Calculated properties

With HSE06 hybrid DFT, we obtain for Ba3GeTe5 (space group Pnma) a calculated bandgap of 1.29 eV.

Calculations on the (121) surface plane of Y7ZrW4N16 (space group Pm) with r2SCAN meta-GGA yield a specific surface energy of 1.28 J m-2.

With AMSET without the carriers' screening of phonons (r2SCAN's bands fitted to HSE06's, with spin-orbit coupling), we obtain for NaBiTeSe (space group R-3m) an AMSET-calculated hole mobility μh at 900 K of 2 cm² V⁻¹ s⁻¹, a peak thermoelectric power factor (PF) for holes calculated with AMSET at 900 K of 15.0 μW/(cm K²), a thermoelectric power from AMSET for 10¹⁹ holes/cm³ at 900 K of 605 μV K⁻¹, a peak p-type ZT at 900 K with an assumed lattice thermal conductivity of 1.01, a hole drift mobility along the second-best axis at T = 900 K from AMSET of 2 cm² V⁻¹ s⁻¹ and a hole POP scattering rate at 900 K (undoped crystal) of 506.4 per ps.

In the lab, SnTe (Fm-3m) shows a cohesive energy of 568 kJ/mol, or 2.94 eV per atom (heats of formation). In the lab, SnTe (β, cubic, Fm-3m) shows a density of 6.445 g/cm³. With r2SCAN+rVV10, we obtain for tin telluride (SnTe) (space group Pnma) a ρ of 6.35 g/cm^3, a decomposition energy (negative if stable) of 13 meV per atom and a cohesive energy of 3.26 eV atom⁻¹.

Calculations on NdNi2Si2 (space group I4/mmm) with DFT (PBEsol) yield a modulus of rigidity (G) of 74 GPa and an E-modulus of 189 GPa.

With HSE06 hybrid DFT, we obtain for MgCd2As2 (space group I41/acd) a calculated bandgap of 0.71 eV.

Calculations on the (20-21) surface plane of Cr3CoBe3B2 (space group P-62m) with DFT (PBEsol) yield a specific surface energy of 3.30 J m-2.

With r2SCAN meta-GGA, we obtain for ThIr3B2 (space group P6/mmm) (remark: the magnetic order is undecided) a magnetic moment per atom of 0.00 μB/atom.

With r2SCAN meta-GGA, we obtain for half-Heusler ScAuSn a formation energy per atom of -0.85 eV atom⁻¹.

Calculations on Ca3Ga4C6 (space group P6/mmm) with r2SCAN meta-GGA yield a ρ of 3.75 g/cm^3, a decomposition energy (negative if stable) of -2 meV per atom, a cohesive energy of 5.23 eV atom⁻¹ and an electronic DOS g(EF) of 0.22 per eV per atom.

With r2SCAN meta-GGA, we obtain for Mg2BeS3 (space group Imm2) a calculated minimum direct band gap of 3.97 eV.

Calculations on the (21-30) surface plane of Ba3C (space group P63/mcm) with r2SCAN+D3 yield a work function φ of 2.27 eV.

With r2SCAN meta-GGA, we obtain for LiCaO (space group P4/nmm) a K0 of 58 GPa.

With r2SCAN meta-GGA, we obtain for LiTi5C4O2 (space group P-3m1) a formation energy per atom of -1.64 eV atom⁻¹.

With r2SCAN meta-GGA, we obtain for LiPt2Al4 (space group R-3m) a formation energy per atom of -0.95 eV atom⁻¹.

Calculations on SrAuIn4 (space group Cmcm) with r2SCAN meta-GGA yield a magnetic moment per atom of 0.00 μB/atom.

Calculations on Hf3ZrO8 (space group I-42m) with r2SCAN meta-GGA yield a highest Γ-point phonon frequency without LO–TO splitting of 718 cm^-1, a dominant Raman peak position (120–400 cm⁻¹ window) of 310 cm^-1, a Raman scattering efficiency of the strongest peak in the 120–400 cm⁻¹ range of 257.0 10⁻⁹ per cm and steradian, a Raman area ratio A_peak/A_total (strongest peak within 120–400 cm⁻¹ over full spectrum) of 54 % and a differential Raman cross-section per unit volume summed over all non-LO lines between 120 and 400 cm⁻¹ of 306.3 10⁻⁹ per cm and steradian.

With r2SCAN meta-GGA, we obtain for SmAcBe2O5 (space group C2) a modulus of rigidity (G) of 80 GPa and an E-modulus of 203 GPa.

With r2SCAN meta-GGA, we obtain for La2FeRhO6 (space group P21/c) an average volume per atom of 12.3 Å³/atom.

Calculations on TlPbAl3SiO8 (space group Pc) with r2SCAN meta-GGA yield an average volume per atom of 14.5 Å³/atom.

With HSE06 hybrid DFT, we obtain for 2H-VTe2 (space group P63/mmc) a calculated bandgap of 0.50 eV.

With r2SCAN meta-GGA, we obtain for NaNiF5 (space group P212121) a magnetic moment per atom of 0.00 μB/atom.

Calculations on HfTi2B6 (space group P6/mmm) with r2SCAN+rVV10 yield a formation energy per atom of -1.11 eV atom⁻¹.

With r2SCAN meta-GGA, we obtain for Ir4Pt4BeSi3 (space group P-43m) a ρ of 15.57 g/cm^3, a decomposition energy (negative if stable) of 76 meV per atom, a cohesive energy of 6.36 eV atom⁻¹ and an electronic DOS g(EF) of 0.44 per eV per atom.

With r2SCAN+rVV10, we obtain for CoRhSe3 (space group R-3) a modulus of rigidity (G) of 65 GPa and an E-modulus of 166 GPa.

With r2SCAN meta-GGA, we obtain for Hf3AsSe2 (space group P-62m) a r2SCAN square-wire resistivity ρ (w = 8 nm, T = 300 K) of 41.6 micro-ohm cm.

Calculations on GaAl2C (space group P-3m1) with r2SCAN meta-GGA yield a formation energy per atom of -0.03 eV atom⁻¹.

With HSE06 hybrid DFT, we obtain for ZnThN2 (space group R-3m) an average volume per atom of 18.2 Å³/atom.

With HSE06 hybrid DFT, we obtain for Rb2PdAs2 (space group Cmcm) a calculated minimum direct band gap of 1.78 eV.

Calculations on ScGaAs2 (space group Pmc21) with r2SCAN meta-GGA yield an electronic part of the relative permittivity at the r²SCAN level of 10.33.

Calculations on ZrTi4C5 (space group I4/m) with r2SCAN meta-GGA yield a formation energy per atom of -0.93 eV atom⁻¹.

With r2SCAN meta-GGA, we obtain for the (10-17) surface of CsAu2Zn (space group R-3m) a specific surface energy of 0.42 J m-2.